| Compound | Case | Functional | Remark | Result |
|---|---|---|---|---|
| SbMe3 adsorbed on hydroxylated α-Al2O3(0001), with 15.3 bridging OH per nm² | coverage 0.73 per nm², intact | HSE06-D3//r2SCAN+rVV10 | not checked against measurements | adsorption energy (negative if bound) -0.73 eV |
| CH3CCH on Si-terminated TaSi2(10-12) | - | r2SCAN+rVV10//rev-vdW-DF2 | the same calculation in rev-vdW-DF2 missed its lab check | adsorption energy (negative if bound) -2.71 eV; formation energy (against CH4(g) and H2(g)) 2.60 eV |
| Zr(NMe2)4 adsorbed on α-quartz SiO2(0001) with 9.7 geminal silanols per nm² | undissociated, 0.70 molecules/nm² | ωB97M-V//r2SCAN+rVV10 | the same calculation in r2SCAN+rVV10 missed its lab check; at best metastable, as a reacted form is lower in r2SCAN+rVV10 | adsorption energy (negative if bound) -0.85 eV |
| H2 adsorbed on Si-terminated MnP-type RhSi(011) (axes b < a < c) | - | optB88-vdW//rev-vdW-DF2 | the same calculation in rev-vdW-DF2 missed its lab check | adsorption energy (negative if bound) -0.07 eV |
| CF3COOH/H(1 ML, fcc)/Co(0001) | undissociated, 1.19 molecules/nm² | vdW-DF2 | not checked against measurements; at best metastable, as a reacted form is lower in r2SCAN+rVV10 | adsorption energy (negative if bound) -0.32 eV |
| Si(nPr)Cl3 adsorbed on hydroxylated monoclinic HfO2(-111), with 2.3 terminal OH and 2.3 bridging OH per nm² | undissociated, 0.76 molecules/nm² | HSE06-D3//r2SCAN+rVV10 | not checked against measurements; at best metastable, as a reacted form is lower in r2SCAN+rVV10 | adsorption energy (negative if bound) -1.59 eV |
| AlCl3 adsorbed on Mo(111) | - | optB88-vdW//rev-vdW-DF2 | the same calculation in rev-vdW-DF2 missed its lab check | adsorption energy (negative if bound) -3.83 eV; formation energy (against Al(s), HCl(g) and H2(g)) -7.11 eV |
| Al(N(CH3)2)Cl2 adsorbed on Al-terminated θ-CuAl2(001) | - | RPBE//rev-vdW-DF2 | the same calculation in rev-vdW-DF2 missed its lab check | adsorption energy (negative if bound) -1.18 eV; formation energy (against Al(s), CH4(g), NH3(g), HCl(g) and H2(g)) -1.16 eV |